First-principles data

When ReZrS4 [Cm, no. 8] is calculated with r²SCAN+D3(BJ), the ⟨dNN⟩ (Re site, 6-fold coordination) is 2.402 Å.